r2SCAN meta-GGA predicts that LiAlI4 (space group I41md) (remark: doubtful: it includes the strain energy of another functional's geometry) has an energy relative to the P-4m2 order of -198.2 meV/atom.
DFT (PBE) gives the Mn-Rh-Ni-Sn compound MnRhNiSn (space group F4̄3m) (at 20 GPa) a density of states within about 0.2 eV of the Fermi level of 0.678 states/eV per atom, a mean Fermi velocity of 4.238 10⁵ m/s, a spin polarisation near the Fermi level of -32.32 % and a largest spin moment on one atom of 3.594 μB.
DFT (PBEsol) predicts that the calcium lead tin oxide CaPbSn₂O₆ (space group P4/mmm) has an energy of formation of -1.8 eV/atom.
DFT (PBE) predicts that ordered Cd₀.₅Zn₀.₅Te (space group P3m1) (-3% uniaxial strain along [11-20], other dimensions held) has a lowest optical phonon at the zone centre (negative if imaginary) of 29.19 cm⁻¹.